tetradymite-type Sb2Te2Se (space group R-3m); Boltzmann equation in r²SCAN+rVV10; coherence fraction κC/(κP + κC) at 300 K from r2SCAN BTE calculations 8.47 %; κL,max/κL,min at 300 K (r2SCAN, BTE) 3.73; lattice thermal conductivity along the least conductive direction at 300 K (dispersion-corrected r2SCAN) 0.68 W m⁻¹ K⁻¹; mean fractional phonon linewidth ⟨Γ/ω⟩ at T = 300 K from vdW-corrected r²SCAN 3.4 %; lattice thermal conductivity (κxx + κyy + κzz)/3 at 300 K (r2SCAN, BTE) 1.92 W m⁻¹ K⁻¹
calcite-type GaBO3; Boltzmann equation in r²SCAN; coherence fraction κC/(κP + κC) at 300 K from r2SCAN BTE calculations 2.10 %; κL,max/κL,min at 300 K (r2SCAN, BTE) 1.04; lattice thermal conductivity along the least conductive direction at 300 K (BTE, r2SCAN) 16.91 W m⁻¹ K⁻¹; mean ratio of phonon line width to phonon frequency at 300 K (DFT-BTE, r2SCAN) 1.09 %; lattice thermal conductivity (κxx + κyy + κzz)/3 at 300 K (r2SCAN, BTE) 17.11 W m⁻¹ K⁻¹
La2GdO3 (space group P-3m1); Boltzmann equation in r²SCAN; coherence fraction κC/(κP + κC) at 300 K from r2SCAN BTE calculations 0.48 %; mean ratio of phonon line width to phonon frequency at 300 K (DFT-BTE, r2SCAN) 0.36 %
RaSc2F8 (space group C2/m); Boltzmann equation in r²SCAN; coherence fraction κC/(κP + κC) at 300 K from r2SCAN BTE calculations 23.00 %; κL,max/κL,min at 300 K (r2SCAN, BTE) 1.41; lattice thermal conductivity along the least conductive direction at 300 K (BTE, r2SCAN) 2.12 W m⁻¹ K⁻¹; mean ratio of phonon line width to phonon frequency at 300 K (DFT-BTE, r2SCAN) 4.90 %; κl,avg at T = 300 K (r²SCAN) 2.56 W m⁻¹ K⁻¹
Ge4Se3S (space group P-1); Boltzmann equation in r²SCAN+D4; coherence fraction κC/(κP + κC) at 300 K from r2SCAN BTE calculations 3.00 %; lattice thermal conductivity (κxx + κyy + κzz)/3 at 300 K (r2SCAN, BTE) 3.88 W m⁻¹ K⁻¹; mean fractional phonon linewidth ⟨Γ/ω⟩ at T = 300 K from vdW-corrected r²SCAN 1.0 %; lattice thermal conductivity along the least conductive direction at 300 K (BTE, r2SCAN) 1.37 W m⁻¹ K⁻¹; ratio of the largest to the smallest principal lattice thermal conductivity at 300 K in r2SCAN with van der Waals interactions 5.14
Ga2SiSe (space group I-42d); Boltzmann equation in r²SCAN; coherence fraction κC/(κP + κC) at 300 K from r2SCAN BTE calculations 1.19 %; κL,max/κL,min at 300 K (r2SCAN, BTE) 1.10; lattice thermal conductivity along the least conductive direction at 300 K (BTE, r2SCAN) 10.69 W m⁻¹ K⁻¹; mean ratio of phonon line width to phonon frequency at 300 K (DFT-BTE, r2SCAN) 0.83 %; lattice thermal conductivity (κxx + κyy + κzz)/3 at 300 K (r2SCAN, BTE) 11.42 W m⁻¹ K⁻¹; average lattice thermal conductivity at 300 K for a grain size of 20 nm (r2SCAN) 2.92 W m⁻¹ K⁻¹
LaS2 (space group Pnma); Boltzmann equation in r²SCAN; coherence fraction κC/(κP + κC) at 300 K from r2SCAN BTE calculations 7.09 %; κL,max/κL,min at 300 K (r2SCAN, BTE) 1.35; lattice thermal conductivity along the least conductive direction at 300 K (r2SCAN) 2.33 W m⁻¹ K⁻¹; mean ratio of phonon line width to phonon frequency at 300 K (DFT-BTE, r2SCAN) 1.69 %; lattice thermal conductivity (κxx + κyy + κzz)/3 at 300 K (r2SCAN, BTE) 2.84 W m⁻¹ K⁻¹
BaSrLaBiO6 (space group P-1); Boltzmann equation in r²SCAN+rVV10; coherence fraction κC/(κP + κC) at 300 K from r2SCAN BTE calculations 27.02 %; ratio of the largest to the smallest principal lattice thermal conductivity at 300 K in r2SCAN with van der Waals interactions 1.17; lattice thermal conductivity along the least conductive direction at 300 K (dispersion-corrected r2SCAN) 1.44 W m⁻¹ K⁻¹; mean fractional phonon linewidth ⟨Γ/ω⟩ at T = 300 K from vdW-corrected r²SCAN 4.6 %; lattice thermal conductivity (κxx + κyy + κzz)/3 at 300 K (r2SCAN, BTE) 1.58 W m⁻¹ K⁻¹
grossite (CaAl4O7); Boltzmann equation in r²SCAN; coherence fraction κC/(κP + κC) at 300 K from r2SCAN BTE calculations 7.00 %; κL,max/κL,min at 300 K (r2SCAN, BTE) 1.53; lattice thermal conductivity along the least conductive direction at 300 K (BTE, r2SCAN) 7.98 W m⁻¹ K⁻¹; average frequency-normalised phonon broadening at 300 K at the r2SCAN level 1.2 %; lattice thermal conductivity (κxx + κyy + κzz)/3 at 300 K (r2SCAN, BTE) 9.66 W m⁻¹ K⁻¹
PbAl2O4 (space group Ama2); Boltzmann equation in r²SCAN; coherence fraction κC/(κP + κC) at 300 K from r2SCAN BTE calculations 16.73 %; κL,max/κL,min at 300 K (r2SCAN, BTE) 1.50; lattice thermal conductivity along the least conductive direction at 300 K (BTE, r2SCAN) 1.83 W m⁻¹ K⁻¹; average frequency-normalised phonon broadening at 300 K at the r2SCAN level 2.8 %; κl,avg at T = 300 K (r²SCAN) 2.21 W m⁻¹ K⁻¹
Ca2AlPN4 (space group P21/m); Boltzmann equation in r²SCAN; coherence fraction κC/(κP + κC) at 300 K from r2SCAN BTE calculations 3.05 %; κL,max/κL,min at 300 K (r2SCAN, BTE) 1.60; lattice thermal conductivity along the least conductive direction at 300 K (BTE, r2SCAN) 10.41 W m⁻¹ K⁻¹; mean ratio of phonon line width to phonon frequency at 300 K (DFT-BTE, r2SCAN) 1.06 %; lattice thermal conductivity (κxx + κyy + κzz)/3 at 300 K (r2SCAN, BTE) 14.20 W m⁻¹ K⁻¹; average lattice thermal conductivity at 300 K for a grain size of 20 nm (r2SCAN) 5.93 W m⁻¹ K⁻¹
Sc2TeO6 (space group P321); Boltzmann equation in r²SCAN; coherence fraction κC/(κP + κC) at 300 K from r2SCAN BTE calculations 7.41 %; κL,max/κL,min at 300 K (r2SCAN, BTE) 1.14; lattice thermal conductivity along the least conductive direction at 300 K (r2SCAN) 6.90 W m⁻¹ K⁻¹; mean ratio of phonon line width to phonon frequency at 300 K (DFT-BTE, r2SCAN) 1.31 %; lattice thermal conductivity (κxx + κyy + κzz)/3 at 300 K (r2SCAN, BTE) 7.22 W m⁻¹ K⁻¹